First-principles data

At the r²SCAN level, bcc W Σ5 (001) twist grain boundary containing B (one solute atom per 1.00 nm²) (remark: this method missed its lab check) shows a lowest segregation energy, referenced to an interstitial site in bulk W (negative values favour segregation) of -4.51 eV.